1. Ga3Co4Hf2 (space group No. 12): r2SCAN meta-GGA volume per atom 13.9 Å³ per atom